DFT results

At the RPBE level, Rh on Fe's site in bcc Fe (Im-3m) shows a local magnetic moment on the solute atom of 0.7 Bohr magnetons and a change in total magnetic moment due to the defect of 0.5 Bohr magnetons.